{"compound": "fluorite O₂Pu", "system": "substitutional N impurity at the O site (N_O), substitution level 1/16", "method": "HSE", "remark": "doubtful", "degree of spin polarisation around EF [%]": 100}
{"compound": "(100)-oriented CuGa₃Nd surface", "space_group": "#107", "system": "4.2 Å thick layer", "method": "GGA-PBEsol", "degree of spin polarisation around EF [%]": 54.74, "maximum spin magnetic moment on a single atom [μ_B]": 3.152}